Calculated properties

| Compound | Symmetry | Case | Method | Remark | Result | measured |
|---|---|---|---|---|---|---|
| MoNbPd4 | Pmmm | - | PET-OMAD-S (machine-learned potential) | - | ΔEf -0.31 eV/atom | - |
| BGa2As2Sb | P3m1 | - | GGA-PBEsol | doubtful | ε(0) 14.5 | - |
| WMo2O8 | P-3m1 | - | r²SCAN+rVV10 | - | atomic volume 15.1 Å³ per atom | - |
| V2TaSiC4 | No. 156 | (10-10) in-plane biaxial strain of -2% | r²SCAN+SOC | - | DOS within ~0.2 eV of EF 0.565 states/eV per atom; strain energy per atom 11.44 meV atom⁻¹; avg. in-plane stress (+ = tension) -7.940 GPa | - |
| 2H-tungsten disulfide | No. 194 | shear strain of +3.38% between the [11-20] and [0001] directions | rVV10 | - | lowest Γ-point phonon frequency excluding acoustic modes (imaginary reported as negative) 21.51 cm-1 | - |
| NaBHfO4 | I-4 | - | r²SCAN | - | lowest Γ-point phonon frequency excluding acoustic modes (imaginary reported as negative) 124.5 cm-1 | - |
| tantalum arsenide | No. 109 | +1.5% [001] uniaxial strain | SevenNet-0+D3(BJ) (machine-learned potential) | - | atomic volume 17.2 Å³ per atom | - |
| Al4Ru5Ta | No. 123 | - | BEEF-vdW | - | ΔEf -0.67 eV/atom | - |
| CsGeAs | P3m1 | - | GGA-PBEsol | - | bulk modulus B0 33 GPa | - |
| BaAu2P4 | I4/mmm | - | MACE-MPA-0 (machine-learned potential) | - | polycrystalline shear modulus in the Voigt-Reuss-Hill approximation 11.70 GPa; polycrystalline Young's modulus (Hill) 33.31 GPa; C11 102.5 GPa; C12 57.15 GPa; C13 66.71 GPa; C33 76.97 GPa | - |
| AuScO2 | No. 166 | - | PBEsol on HSE06 bands with spin–orbit coupling | - | orientation-averaged electron mobility at 300 K 116.6 cm²/(V s); electron mobility (⊥ c, 300 K) 143.9 cm²/(V s); electron mobility μe in the c direction at 300 K 61.82 cm²/(V s); mean μe in the strained plane at 300 K 143.9 cm²/(V s); cross-plane electron mobility (normal to the strained plane, 300 K) 61.82 cm²/(V s); μh (300 K, directional average) 91.07 cm²/(V s) | - |
| GaAlB2N4 | R3m | +1% biaxial strain in the (0001) plane | r²SCAN | - | lowest Γ-point phonon frequency excluding acoustic modes (imaginary reported as negative) 136.8 cm-1; average lattice thermal conductivity at 300 K 11.61 W m⁻¹ K⁻¹; κph(300 K) perpendicular to the c axis 12.17 W m⁻¹ K⁻¹; mean κ_lat of the monoisotopic crystal at T = 300 K 11.83 W m⁻¹ K⁻¹ | - |
| NbZrHfN3 | No. 187 | - | HSE | doubtful: it includes the strain energy of another functional's geometry | ΔEf -1.56 eV/atom | - |
| SnPdCa | No. 129 | - | HSE | without LO-TO splitting | highest-frequency Γ mode without LO–TO splitting 187 cm-1 | - |
| Zn2K3CsSe4 | No. 8 | - | PET-MAD-S 1.6 (machine-learned potential) | - | atomic volume 31.2 Å³ per atom | - |
| BiCaAsO6 | No. 149 | (11-20) in-plane biaxial strain of +0.5% | GGA-PBEsol | - | lowest Γ-point phonon frequency excluding acoustic modes (imaginary reported as negative) 103.6 cm-1; ⟨ε∞⟩ 4.369; isotropically averaged refractive index n(λ → ∞) 2.090 | - |
| ZrBi2SrO6 | No. 146 | pressure: 6 GPa | r²SCAN | - | ε(0) 33.0 | - |
| HfPd6Zn | P4/mmm | - | HISS | - | DOS within ~0.2 eV of EF 0.355 states/eV per atom | - |
| WNb7 | No. 139 | - | GFN1-xTB (tight binding) | - | atomic volume 18.4 Å³ per atom | - |
| SrGeP2 | No. 122 | - | HSE | - | theoretical minimum direct energy gap 2.088 eV | - |
| NbSn2ScO6 | No. 38 | - | r²SCAN | - | crystallographic density Dx 5.575 g cm⁻³; average nearest-neighbor distance ⟨dNN⟩ 1.986 angstrom; a 7.957 angstrom; lattice constant b 5.900 angstrom; lattice constant c 5.980 angstrom; average Sn-site bond length (3 nearest neighbors) 2.245 angstrom | - |
| IrKS2 | No. 160 | +3% [0001] uniaxial strain | SCAN | - | atomic volume 20.3 Å³ per atom | - |
| Rb4Li2BiSb | Amm2 | - | GGA-PBEsol | - | lowest Γ-point phonon frequency excluding acoustic modes (imaginary reported as negative) 42.63 cm-1 | - |
| Co3In2Ge2 | Immm | - | PET-OMat-S (machine-learned potential) | without LO-TO splitting | highest-frequency Γ mode without LO–TO splitting 279 cm-1 | - |
| GaAl2N3 | P63mc | at 8 GPa | r²SCAN | - | a 3.096 angstrom; lattice constant c 14.98 angstrom; crystallographic density Dx 4.427 g cm⁻³; average nearest-neighbor distance ⟨dNN⟩ 1.878 angstrom; minimum first-shell distance around Al 1.871 angstrom; longest Al–neighbour distance in the first coordination sphere 1.877 angstrom | - |
| Na3Fr2I2Cl3 | No. 8 | - | GGA-PBEsol | - | conduction-band effective mass 0.33 m_0 | - |
| Ga2AlAg3O6 | No. 12 | -1% [001] uniaxial strain | r²SCAN | - | longest O–neighbour distance in the first coordination sphere 2.101 angstrom; average transverse strain 0.385 % | - |
| ScLiC | No. 216 | - | PET-OMat-S (machine-learned potential) | without LO-TO splitting | highest-frequency Γ mode without LO–TO splitting 497 cm-1 | - |
| Al2MnTe4 | No. 121 | - | r²SCAN | - | maximum site-projected spin moment 4.489 Bohr magnetons | - |
| GaZn2Cu4Mg | No. 123 | - | HSE | - | atomic volume 13.7 Å³ per atom | - |
| AuLiS | No. 63 | - | WC | - | reciprocal of the direction-averaged inverse hole effective mass 0.553 m_0 | - |
| hcp K | P63/mmc | - | r²SCAN | - | DOS within ~0.2 eV of EF 0.720 states/eV per atom; avg. Fermi velocity vF 8.447 10⁵ m/s; polycrystalline shear modulus in the Voigt-Reuss-Hill approximation 1.24 GPa; polycrystalline Young's modulus (Hill) 3.33 GPa; C11 5.56 GPa; C12 3.60 GPa | K (Im-3m): Young's modulus = 3.4 GPa; K (bcc, Im-3m): shear modulus = 1.3 GPa |